According to optB88-vdW//rev-vdW-DF2, the reaction RuF* → Ru* + F* on Ru(0001) precovered with 11.8 O per nm² (1.02 nm² cell) (remark: this method puts whole depositions too far uphill; the products may have a lower form, or attract) has a reaction energy (each species adsorbed separately) of 1.08 eV.
According to rev-vdW-DF2//r²SCAN+rVV10, the reaction Si-H* + MoO2Br2 → Si-(MoO2Br2·H)* on Si(100)-(2×1), with one H on each dimer atom (1.18 nm² cell) (remark: not checked against measurements) has a reaction energy (from the separated reactants to the adsorbed products) of -0.59 eV.